First-principles data

Q: What does B3LYP-D4/C-PCM give for the first transition state in the aqueous cleavage of the W-N bond of WO2(OH)-NHWO2OH (a cluster model of the oxidised surface of a nitride of W) by HO2⁻ (keeping its O-O bond) (3 further explicit waters, etchant at 1 mol/L, a path on which the metal first binds the new group; at this point: W-O forms)?
A: The W(central)–N(leaving) bond length is 2.045 Å, the abs(ν_imag) is 59 cm^-1, the length of the forming W–O bond is 2.977 Å and the attack angle relative to the bond to the leaving group is 70 deg.